Computed values

formula & space group & case & theory & remark & result \\
\hline
Zn diffusion along the coincidence interface of Cu(111) with Ru(0001) & - & matched at 13:12 surface cells, rotated by 16.1°, Ru strained by -2.7% and -2.7% & DFT-PBEsol & the same calculation in r2SCAN missed its lab check; an idealized interface & E$_a$ along [$\bar{1}$01], with any defect formation energy included 1.66 eV; E$_a$ along [1$\bar{2}$1], with any defect formation energy included 1.66 eV; minimum activation energy over directions, referenced to bulk diffusion -0.35 eV; effective boundary activation energy with segregation, Q$_{gb}$ + E$_{seg}$, minus the bulk activation energy (lowest-Q direction) -0.47 eV \\
OH-terminated 4H-SiC(0001), one OH per outermost Si atom & - & ordered monolayer of the silanetriol C11H24O3Si (O-H* + R-Si(OH)3 → O-Si(OH)2R* + H2O, R = undec-10-enyl), 3.49 molecules per nm², 2 per cell & rev-vdW-DF2 & not checked against measurements; on the hexagonally stacked one of this polytype's two terraces; the silanes aren't cross-linked & monolayer formation energy per molecule from the uncoated substrate and the vapor (negative values favorable) -1.17 eV; area-normalized reaction energy with respect to the uncoated substrate and the vapor (negative values favorable) -4.1 eV/nm² \\
clean InAs(001)-β2(2×4) & - & reaction H2O(g) → OH* + H* (dissociative adsorption; OH goes to the In atom and H to the As atom) at a threefold atom at the trench's edge and the dimer atom that it bears (bare In and bare As), 2.96 nm² cell & RPBE//r2SCAN+rVV10 & not checked against measurements & E$_{ads}$ of the unreacted molecule (negative = bound) -0.28 eV; energy of the product relative to the separated reactants 0.24 eV \\
cassiterite (SnO$_2$) & - & substitutional Sr on the Sn site (Sr$_{Sn}$) & hybrid DFT (HSE06) & a charge may not be stable; the host's gap may be too narrow & (1+/2+) defect level above the top of the valence band 0.28 eV; (1+/2+) defect level below the bottom of the conduction band 2.58 eV; (0/1+) defect level above the top of the valence band 0.80 eV; (0/1+) defect level below the bottom of the conduction band 2.06 eV; (1-/0) defect level above the top of the valence band 0.83 eV; (1-/0) defect level below the bottom of the conduction band 2.03 eV \\
a-SiO$_2$ (1.4 free OH nm⁻²) & - & etch step (*O)3Si(OH) + HCl(g) → (*O)2SiCl(OH) + *OH (HCl breaking the Si-O back bond), at the Si that starts bonded to O at 1.62, O at 1.63, O at 1.65 and O at 1.66 Å, whose 1.66 Å bond breaks, 1.45 nm² cell & transition-state theory on HSE06-D3(BJ)//r2SCAN+rVV10 & r2SCAN+rVV10 missed its lab check on barriers; one patch of a glass that a learned potential made; one site of one small amorphous model; the surface is metastable, as it has a lower form & base-10 logarithm of the reaction rate in s⁻¹ per unoccupied site, starting from the gaseous reactant at 1 Torr and 25 °C -6.3; base-10 logarithm of the reaction rate in s⁻¹ per unoccupied site, starting from the gaseous reactant at 1 Torr and 250 °C -2.6; base-10 logarithm of the reaction rate in s⁻¹ per unoccupied site, starting from the gaseous reactant at 1 Torr and 600 °C -0.5; log10(k/s⁻¹) for barrier crossing from the adsorbed state at 25 °C -2.2; log10(k/s⁻¹) for barrier crossing from the adsorbed state at 250 °C 4.0; log10(k/s⁻¹) for barrier crossing from the adsorbed state at 600 °C 7.3 \\
layered hexagonal ZnO co-doped with 4.17 cat% Li and 4.17 cat% Sc, held flat & - & stress-free, one quasi-random Zn44Li2Sc2O48 cell & r2SCAN+rVV10 & - & crystal volume per cation-sublattice site 22.47 Å³; axial ratio 1.300 \\
the reaction (CH3)3CNH2* → (CH3)3CNH* + H* on Mo(110) precovered with 5.3 I per nm² & - & 1.12 nm² cell & r2SCAN+rVV10//rev-vdW-DF2 & the same calculation in rev-vdW-DF2 missed its lab check on clean surfaces' barriers; the layer rearranges into a higher form than its reference, and a lower one may exist & energy barrier for the surface reaction from the adsorbed initial state 1.04 eV; change in transition-state energy from the clean surface, with both energies relative to the gas 0.95 eV \\
H-covered Ge(111) with one adatom bound to each topmost Ge & - & etch step (*Ge)GeF3 + HF(g) + HF(g) → *GeH + GeF4(g) + HF(g) (HF breaking the last Ge-Ge back bond, with a second HF as the proton's relay; once the site has reacted with 2 HF), 1.25 nm² cell & transition-state theory on HSE06-D3(BJ)//r2SCAN+rVV10 & r2SCAN+rVV10 missed its lab check on barriers; other bonds change too & log10(k/s⁻¹) for barrier crossing from the adsorbed state at 25 °C -26.1; log10(k/s⁻¹) for barrier crossing from the adsorbed state at 250 °C -10.1; log10(k/s⁻¹) for barrier crossing from the adsorbed state at 600 °C -1.7 \\
Cu-doped CdTe (F-43m, 9.0×10²⁰ cm⁻³, 6.25% of Cd sites substituted) & - & periodic array of neutral dopants, at the undoped r2SCAN+rVV10 lattice, no spin-orbit coupling & DFT (r2SCAN) & not checked against measurements & mean energy of the Cu d level in the valence band (above the valence band edge) -0.49 eV; bottom of the Cu d level in the valence band (above the valence band edge) -0.72 eV; top of the Cu d level in the valence band (above the valence band edge) -0.27 eV; filling of the Cu d level in the valence band 100 %; share on Cu of the Cu d level in the valence band 34 % \\
amorphous In-Ga mixed oxide with a molar In-to-Ga ratio of 3:1 & - & O atom (bonded to 3 In and 1 Ga; 3.35 Å from the defect) at an O vacancy (charge +2; the missing O was bonded to 2 In and 1 Ga; nearest metals In at 2.3 Å, Ga at 2.3 Å, In at 2.4 Å, Ga at 3.2 Å and In at 3.4 Å) & DFT (r2SCAN) & not checked against measurements; a learned potential made the glass; includes a lasting rearrangement of the glass; without the cell's charged background, about 0.2 eV higher per unit of positive charge; with the core hole its sign may differ & initial-state O 1s core-level binding energy shift relative to the O average in the defect-free film 0.20 eV; O 1s BE shift (initial state only, same atom, defective minus pristine) 0.22 eV \\
an O vacancy near the interface of amorphous HfO2 on amorphous Al2O3 & - & 5.0 Å into the amorphous Al2O3 from interface 1, at a site bonded to 3 Al & TASK & one site in one model; includes a wider rearrangement of the stack; a lower state of another sort isn't counted; not converged with the cell's size; an unsure charge correction; a lower structure may be missing; the same calculation in HSE06 missed its lab check & spacing of the (q/q−1) and (q+1/q) charge transition levels, U_eff = ε(q/q−1) − ε(q+1/q), at q = +1 -0.75 eV \\
MgZnO2 (Pmc21) with Cl on 1.56% of the O sites (6.6×10²⁰ cm⁻³) & - & ordered alloy, periodic array of neutral dopants, site beside 2 Mg and 2 Zn, at the undoped r2SCAN lattice, site symmetry m, no spin-orbit coupling & TASK on r2SCAN geometries & not checked against measurements; another form is close in energy, and other methods may prefer it & Fermi level position above the conduction band edge of the undoped host in the rigid-band approximation (RBA) at the same electron count 0.687 eV; density of states at E$_F$ with the host bands unperturbed and E$_F$ shifted to give the same electron concentration 1.6e+21 per eV per cm³ \\
argutite (GeO$_2$) & - & complex formed by substitutional F on the O site and substitutional As on the Ge site (F$_{O}$–As$_{Ge}$), charge +1, spin 1/2, about Cs symmetry, nucleus: Ge with 6 O at 1.84 to 1.93 Å, 2.84 Å from the atom with the most spin & hybrid DFT (HSE06) & this charge is never the stable one & ⁷³Ge quadrupolar coupling constant 20.6 MHz; nuclear quadrupole coupling asymmetry η 0.43; Voronoi spin population of the atom 0.005 electrons; local s-channel spin population (PAW-sphere projection) 0.004 electrons; d-projected spin magnetization within the atom's PAW sphere 0.001 electrons \\
the gas-phase ligand exchange Si(CH3)3(N(CH3)2) + GeH4 → SiH(CH3)2(N(CH3)2) + GeH3CH3 & - & - & ωB97X-D3(BJ) & - & ΔS$_{rxn}$ at 298 K and 1 bar 22.2 J/(mol K); zero-point energy correction to the reaction enthalpy 3.6 kJ/mol \\
tetragonal (P42/nmc) Hf$_{0.5}$Zr$_{0.5}$O$_2$ doped with 12.5 at.% Ti (cation basis) & - & clamped to the polar phase's (111) plane at +2% biaxial strain, in its own lowest orientation, one quasi-random Hf14Zr14Ti4O64 cell & DFT (LDA) & not checked against measurements; the tetragonal cell is distorted, and is tetragonal only on average & orientationally averaged ε$_∞$ 5.49 \\
missing aluminum atom near the interface of Al$_{0.5}$Ga$_{0.5}$N coherently grown on GaN(0001) & - & 1.0 Å into the Al0.5Ga0.5N from interface 2, the N face, (000-1), of GaN against Al0.5Ga0.5N, at a site bonded to 4 N, Fermi level at the VBM of GaN, against fcc Al & DFT (r2SCAN) & one site in one model; the defect moves or rebonds away from this site; not checked against measurements & formation energy, charge state +2 9.72 eV \\
amorphous In-Zn oxide (In:Zn = 5:1) & - & Zn atom (bonded to 4 O; 2.52 Å from the defect) at interstitial H (charge -1; as a hydroxyl; nearest metals Zn at 2.5 Å, In at 2.6 Å, In at 2.9 Å, In at 2.9 Å and In at 3.0 Å) & DFT (r2SCAN) & such values missed their lab check; a learned potential made the glass; it may ionize in a larger cell; metals trap two of the electrons, and in HSE06 such forms are almost never as stable as charge +1 & ⁶⁷Zn NQCC (C_Q) 42.0 MHz; asymmetry parameter of the nuclear quadrupole interaction 0.62 \\
gaseous CFBr & - & name: bromofluoromethylene & binary-encounter-Bethe (BEB) theory on G0W0 levels//ωB97X-D3(BJ) & not checked against measurements & electron energy E$_{max}$ at peak ionization cross section 77 eV \\
protolytic elimination of HF from SiF$_4$ + CH$_3$CH(CH$_3$)OH to form SiF$_3$OCH(CH$_3$)$_2$ in the gas phase & - & - & PBE0-D3(BJ)//ωB97X-D3(BJ) & - & ΔH of reaction at 298 K 22.9 kJ/mol \\
amorphous In-Ga oxide (In:Ga = 1:5) & - & Ga atom (with a share of the trapped electrons; neighbours O at 1.88, 1.96, 2.02 and 2.06 Å; nearest metal Ga at 2.63 Å; 1.71 Å from the defect) at an O vacancy (charge 0; the missing O was bonded to 3 Ga; nearest metals Ga at 1.5 Å, Ga at 1.7 Å, Ga at 1.9 Å, Ga at 3.6 Å and Ga at 3.6 Å) & LAK ΔSCF on r2SCAN geometries & not checked against measurements; a learned potential made the glass & core-electron binding energy shift ΔCEBE of Ga 2p from the Ga mean in the defect-free film -0.42 eV \\
monoclinic ZrO$_2$ & P2$_1$/c & complex formed by substitutional C on the O site and substitutional Al on the Zr site (C$_{O}$–Al$_{Zr}$), charge +2, at a 3-fold site of O, C1 symmetry, local vibrational mode: the 2nd highest of 2, mainly a stretch of O-C & DFT (r2SCAN) & its lab check passed, but had no case like this & ω$_{harm}$ 1010 cm⁻¹; ω$_{harm}$ (¹²C → ¹³C at the defect's C) 985 cm⁻¹; harmonic LVM frequency with one ¹⁶O located 1.39 Å from the defect C replaced by ¹⁸O 995 cm⁻¹ \\
alpha-Al$_2$O$_3$ & R$\bar{3}$c & Ni interstitial (Ni$_{i}$), charge +1, spin 1/2, about Ci symmetry & DD-PBE0 on HSE06 geometries & - & total net spin on aluminum atoms -0.01 electrons; total net spin on nickel atoms 0.92 electrons; total net spin on oxygen atoms 0.09 electrons \\
gas-phase metathesis reaction between Hf(N(CH$_3$)$_2$)4 and SiCl$_4$ yielding Hf(N(CH$_3$)$_2$)3Cl plus SiCl$_3$N(CH$_3$)$_2$ & - & - & r2SCAN-D4//ωB97X-D3(BJ) & not checked against measurements & ΔH of reaction at 298 K -107.6 kJ/mol \\
amorphous In-Zn mixed oxide with a molar In-to-Zn ratio of 1:2 & - & O atom (bonded to 1 In and 3 Zn; 3.80 Å from the defect) at interstitial H (charge +1; as a hydroxyl; nearest metals Zn at 2.4 Å, Zn at 2.5 Å, Zn at 2.6 Å, In at 2.7 Å and Zn at 3.0 Å) & HSE06 on r2SCAN geometries & such values missed their lab check; a learned potential made the glass & C_Q (e²qQ/h) of ¹⁷O 2.48 MHz \\